DFT results

GGA-PBEsol run on ordered Mg₀.₅Cd₀.₅Te in R3m finished: calculated bandgap energy = 1.28 eV
r²SCAN run on zinc-blende BAs (110) surface, 15.3 Å film finished: E_vac − E_CBM = 4.75 eV
r²SCAN+rVV10 run on PbSb₂Te₄ in R3̄m, 2D sheet, 2 layers finished: E_vac − E_VBM = 4.92 eV
rev-vdW-DF2 run on WP₂ (tungsten phosphide) in C2/m, (100) surface plane, 7.4 Å film finished: work function φ = 4.94 eV
GGA-PBE run on hexagonal close-packed Rh (112̄0) surface, 8.2 Å film finished: work function φ = 4.55 eV [expt.: Rh (Fm-3m): work function 4.98 eV (thermionic)]
r²SCAN+rVV10 run on GaIn₆P₇ (gallium indium phosphide) in R3m, neutral In vacancy (site 2 of 6), 42-atom cell (remark: doubtful: the moment doesn't fit the electron count, so bands are partly filled on this k-mesh) finished: M_tot per cell = 1.518 μB, largest on-site spin moment = 0.220 μB
GGA-PBEsol run on In₃P₂As (112̄0) surface in P3m1, 10.5 Å film finished: E_vac − E_VBM = 5.07 eV
GGA-PBE run on Ca₂TiSnO₆ (calcium titanium tin oxide) in I4/m (remark: doubtful: the cell and its end members may not have kept one structure) finished: ΔH_mix relative to CaTiO₃ (I4/mcm) and CaSnO₃ (I4/mcm) = 6.153 meV per atom